First-principles data

compound, symmetry, functional, result
zirconium molybdenum gallium carbide (Zr2Mo4Ga3C3), C2/c, r2SCAN, elastic modulus c11 321 GPa; elastic modulus c12 81.0 GPa; elastic modulus c13 130 GPa; elastic modulus c22 306 GPa; elastic modulus c23 134 GPa; elastic modulus c33 321 GPa
yttrium manganese palladium oxide (Y2MnPdO6), P2_1/c, r2SCAN+U, elastic modulus c44 88.4 GPa; elastic modulus c55 59.8 GPa; elastic modulus c66 88.6 GPa; elastic modulus c15 -7.5 GPa; elastic modulus c25 -10.5 GPa; elastic modulus c35 23.9 GPa
hafnium zirconium sulfide (HfZrS3), C2/m, r2SCAN, elastic modulus c44 55.2 GPa; elastic modulus c55 63.6 GPa; elastic modulus c66 57.4 GPa; elastic modulus c15 -25.2 GPa; elastic modulus c25 24.0 GPa; elastic modulus c35 -2.6 GPa
iron ruthenium phosphide (FeRuP), Pnma, r2SCAN, elastic modulus c44 115 GPa; elastic modulus c55 95.4 GPa; elastic modulus c66 105 GPa